Computed values

the N-terminated rock-salt TaN(111) / fcc Rh(111) junction, listed from the bottom up, matched at 3:4 surface cells, strained by up to 0.1%, each crystal's close-packed rows turned from the last one's by 30° / RPBE (remark: the same calculation in r2SCAN missed its lab check; an idealized interface; a layer is distorted or partly rebuilt; counted to the lower form of the bare face) / adhesion work W_a of Rh on underlying TaN: 2.36 J/m2
bcc W(110) / one sheet of h-BN / bcc W(110) junction, listed from the bottom up, matched at 7:9:7 surface cells, strained by up to 1.6%, each crystal's close-packed rows turned from the last one's by 6° then 6°, taking the sheet's zigzag rows / r²SCAN+rVV10 (remark: the same calculation in r2SCAN missed its lab check; an idealized interface; a layer is distorted or partly rebuilt) / work of adhesion (between the lower W and the h-BN): 1.47 J/m²